r2SCAN+rVV10 gives Ag2CO3 in P21/m a magnetic moment of 0.0 μB/atom. HSE predicts that orthorhombic LiCaN in Pnma has a calculated minimum direct band gap of 2.43 eV. r²SCAN gives the (061) facet of orthorhombic Ca2Cu2Ag in Cmmm a surface energy γ of 0.8 J/m2. r²SCAN gives the (111) facet of M6C-type W3Fe3C (remark: on the W side of (111), with the saddle 0.44 eV below the gas) a kinetic barrier to dissociative adsorption of H2 gas with the r2SCAN meta-GGA of 0 eV. r²SCAN predicts that Hf2CS MAX phase has a magnetic moment of 0.0 μB/atom. r²SCAN predicts that the (010) facet of monoclinic Co3Pb5Si in C2/m has a workfunction of 4.1 eV. r2SCAN+rVV10 predicts that monoclinic Ca2Rh2Sb in C2/c has an elongation of the equilibrium crystal shape of 1.1, an ECS flatness of 1.009, a proportion of the equilibrium particle surface occupied by the dominant facet type of 21 %, a ⟨γ⟩_Wulff of 1.22 J/m2, an energy of formation of a 5 nm nanocrystal of -0.541 eV/atom and a sphericity (Wulff construction) of 0.95. the study of doping limits (r2SCAN, against HSE06's band edges) predicts that orthorhombic GaAl2N3 in Cmc2_1 has a VBM-referenced Fermi energy at the hole-doping limit of 0.32 eV and an n-type Fermi-level limit below EC of -0.13 eV. r2SCAN+rVV10 predicts that the (0001) facet of 4H-tin diselenide in P6_3mc has a semi-local DFT electron affinity (EA) of 5.61 eV and an ionization potential (semilocal DFT) of 6.05 eV. Experiment gives SnSe2 (P-3m1) an electron affinity of 5.18 eV (n-type). r²SCAN predicts that orthorhombic Nb2Cr4Si5 in Ibam has a modulus of elasticity in shear of 130 GPa and an elastic modulus of 309 GPa. r²SCAN predicts that tetragonal CuGa3P2Se2 in P-4m2 (gap: HSE06, wavelength: 589, thickness: 500) has a calculated Kane energy at the minimum direct band gap of 3.09 eV. the study of doping limits (r2SCAN, against HSE06's band edges) gives rhombohedral ZnGa4As4S in R3m an n-type Fermi-level limit below EC of 0.38 eV, a VBM-referenced Fermi energy at the hole-doping limit of -0.38 eV and a higher of the two doping limits, each measured into the gap from its band edge of 0.38 eV.